First-principles data

Compound; Symmetry; Case; Method; Result; observed
AgOCN; P21/m; -; HSE06 with spin-orbit coupling; "HSE06 VBM valley splitting 0.000 meV; Rashba character of the spin texture around the conduction band minimum in HSE06 0.00 %; Rashba contribution to the spin texture at the valence band edge (HSE06) 0.00 %"; -
MgTiSb2O8; Cmm2; temperature: 300, grain: 20; hybrid DFT (HSE06); component of the lattice thermal conductivity tensor along c at 300 K (DFT-HSE06, BTE) 18.55 W/m·K; -
LaTi7O12; P1; -; r²SCAN+U; "volumetric mass density 5.02 g/cc; energy relative to competing phases 54 meV/atom"; -
MgCN2; R-3m; -; hybrid DFT (HSE06); enthalpy of formation -0.63 eV atom⁻¹; formation enthalpy -60.3 kcal/mol, or -0.654 eV/atom (298 K)
Tl2CdSnS4; I-42m; -; DFT (r2SCAN); "volumetric mass density 6.09 g/cc; energy relative to competing phases 11 meV/atom; atomization energy per atom 3.10 eV atom⁻¹"; -
Mg3BiSb5; I212121; -; AMSET without the carriers' screening of phonons (r²SCAN's bands fitted to HSE06's, with spin-orbit coupling); "electron mobility at 900 K (AMSET) 55 cm2/V·s; AMSET-calculated power factor (PF) at 900 K, maximised over electron concentration 49.7 μW/(cm K²); AMSET-predicted Seebeck coefficient α at 900 K for 10¹⁹ cm⁻³ electron doping -448 μV/K; peak n-type ZT at 900 K with an assumed lattice thermal conductivity 2.12; AMSET electron mobility along the second-best axis at 900 K 63 cm2/V·s; electron POP scattering rate at 900 K (undoped crystal) 71.8 per ps"; -
ScRuGe; P-62m; -; DFT (r2SCAN); "shear modulus μ 90 GPa; modulus of elasticity 228 GPa"; -
Si3O6I; C2/m; gap: G0W0, wavelength: 589, thickness: 500; r²SCAN with independent particles and G0W0's gap; "linear absorption coefficient at a wavelength of 589 nm 0.00 per μm; theoretical maximum solar cell efficiency for a film 500 nm thick 0.0 %; electronic contribution to the relative permittivity at the independent-particle level 2.17; Abbe number 62.7"; -